[r2SCAN+rVV10] Mo2O2IBr3 (P1): degree of spin polarisation around E_F = 15.44 %
[DFT-r2SCAN] FeNbF6 (iron niobium fluoride) (Fm-3m, #225), (001)-plane biaxial strain: +1%: degree of spin polarisation around E_F = -100 %